HSE06 predicts that KNa₃Se₂ (space group P4̄m2) has a calculated band gap of 2.95 eV.

HSE06 predicts that Sc2ZrTiIn2 (space group P-3m1) has a density of states within about 0.4 eV of the Fermi level of 0.401 states/eV per atom, a spin polarisation near the Fermi level of -4.55 % and a largest spin moment on one atom of 1.913 μB.

r2SCAN+SOC gives Ti₂HfC₃ (space group Immm) a density of states within about 0.2 eV of the Fermi level of 0.130 states/eV per atom.

HSE06 gives In₆PSb₅ (space group C222) (P = 2 GPa) a volume of 32.1 Å³/atom.